Computed values

HSE06 (relaxed in HSE06) predicts that Cl on O's site in amorphous InGaZnO4 of low density (4.75 g/cm³) (Fermi level at the conduction band minimum, against ½Cl2 and ½O2) (remark: a learned potential made the glass; not checked against measurements; some of its traps are shallow in r2SCAN, and may ionise in a larger cell) has a standard deviation over sites of the formation energy (charge -1) of 0.50 eV. HSE06 (relaxed in HSE06) gives single hydrogen atom at an oxygen vacancy site in amorphous In-Ga-Zn oxide, cation ratio In:Ga:Zn = 2:1:3 (n-type limit (EF at the CBM), references ½O2 and ½H2) (remark: a learned potential made the glass; not checked against measurements) a standard deviation over sites of the formation energy (charge +1) of 0.39 eV.